Simulation summary

| crystal | space group | system | theory | remark | result |
|---|---|---|---|---|---|
| BiRuFe2O6 | R3 | - | r2SCAN meta-GGA | not the ground state; doubtful | density of states within about 0.2 eV of the Fermi energy 0.614 states/eV per atom; spin polarization P close to the Fermi level 3.27 %; highest spin moment of any atom 3.982 μB |
| HfPt2Se6 | P-3m1 | uniaxial strain ε = +1% along [1-100] | PBE+D3(BJ) | - | strain averaged over the two transverse directions -0.305 % |